crystal & symmetry & system & functional & remark & γ$_{surf}$ [J m⁻²] \\
\hline
Cu$_{4}$Pt$_{3}$(101) & #139 & 8.2 Å film & optB88-vdW & doubtful: it includes the strain energy of another functional's geometry & 2.0 \\
NiPt$_{2}$Ta(100) & #59 & 4.4 Å film & r2SCAN+rVV10 & - & 2.5 \\
CaYCu2Ga4 & Amm2 & (110) surface, 8.9 Å film & r2SCAN meta-GGA & - & 1.3 \\
CSc$_{2}$Se(11$\bar{2}$0) & #160 & 5.6 Å film & TPSS & doubtful: it includes the strain energy of another functional's geometry & 0.7 \\
AgAu(11$\bar{2}$0) & #187 & 7.1 Å film & r2SCAN+rVV10 & doubtful: it includes the strain energy of another functional's geometry & 1.4 \\
AlCaGa$_{2}$Mg(100) & #119 & 10.6 Å film & HSE06 hybrid DFT & doubtful: it includes the strain energy of another functional's geometry & 1.0 \\
TiCo & Cmcm & (001) surface, 6.0 Å film & DFT (PBEsol) & - & 2.5 \\
Sr2MnO3Cl & P4/nmm & (100) surface, 3.9 Å film & PET-OMat-S (machine-learned potential) & - & 0.6 \\
BaBi$_{3}$(311) & #221 & 9.1 Å film & PET-OMAD-S (machine-learned potential) & - & 0.4 \\
GeSc$_{2}$(001) & #129 & 22.3 Å film & r2SCAN meta-GGA & - & 1.0 \\
kotulskite (palladium monotelluride) & - & (10$\bar{1}$0) facet, 3.6 Å film & PET-MAD-S 1.6 (machine-learned potential) & - & 0.3 \\
AsLaPt(11$\bar{2}$0) & #187 & 8.7 Å film & DFT (PBEsol) & - & 1.3 \\
MgNiP(100) & #129 & 9.4 Å film & r2SCAN+rVV10 & - & 1.4 \\
Ta4FeRh & P4/mcc & (101) surface, 7.8 Å film & SevenNet-0 (machine-learned potential) & - & 2.5 \\
N$_{4}$Sc$_{4}$Zr(001) & #87 & 8.9 Å film & PET-MAD-S 1.6 (machine-learned potential) & - & 1.5 \\
Nb3MoCN2(100) surface & Immm & 4.4 Å film & HSE06 hybrid DFT & doubtful: it includes the strain energy of another functional's geometry & 1.7 \\
Au$_{3}$V(10$\bar{1}$0) & #194 & 9.9 Å film & r2SCAN meta-GGA & not the ground state; doubtful: it includes the strain energy of another functional's geometry & 0.9 \\
YPo & Fm-3m & (001) surface, 15.6 Å film & HISS & doubtful: it includes the strain energy of another functional's geometry & 0.1 \\
Zr2RhAu6 & C2/m & (001) surface, 12.5 Å film & PET-OMat-S (machine-learned potential) & - & 1.4 \\
tellurium (Te) & #152 & (0001) facet, 6.0 Å film & PET-OMAD-S (machine-learned potential) & - & 0.2 \\
BaN$_{3}$W(010) & #12 & 7.7 Å film & MACE-MPA-0+D3(BJ) (machine-learned potential) & - & 0.9 \\
Cs2MgSnTe4 & I-42m & (100) surface, 9.0 Å film & N12-SX & doubtful: it includes the strain energy of another functional's geometry & 0.1 \\
ordered Mg$_{0.8}$Zn$_{0.2}$In(110) & #123 & 6.7 Å film & r2SCAN meta-GGA & - & 0.6 \\
CuPt$_{3}$(110) & #123 & 7.7 Å film & r2SCAN meta-GGA & - & 2.0 \\